Computed values

Crystal	Case	Theory	Remark	Solution energy E_sol (gas-phase reference, negative = bound) [eV]
hydrogenated amorphous SiC with 42 atomic percent hydrogen (simulated as Si40C44H60)	one H2 molecule, guest in the most stable position of one cell, its centre 2.74 Å from the nearest atom of the empty glass, nearest guest–host pair H–H at 2.60 Å	PBE0-D3(BJ) on r²SCAN+rVV10 geometries	not checked against measurements; the glass is a bond-switching model	-0.16